Calculated properties

| Compound | Symmetry | System | Theory | Result |
|---|---|---|---|---|
| BInN2 | R3m, #160 | - | GGA-PBEsol | hole conductivity effective mass (directional harmonic mean) 0.334 m₀ |
| CeB6 | Pm-3m | +1% uniaxial strain along [111] | PBEsol+D3(BJ) | magnetic moment per atom 0.1 μ_B/atom |
| K3TaNb2O9 | Cm | +3% biaxial strain in the (001) plane | GGA-PBEsol | ΔE vs. the undeformed cell 11.50 meV per atom; mean in-plane stress (negative in compression) 4.749 GPa |
| defect chalcopyrite zinc gallium sulfide | - | [100] axis strained uniaxially by -1% | r²SCAN | calculated direct gap Eg,dir 2.927 eV |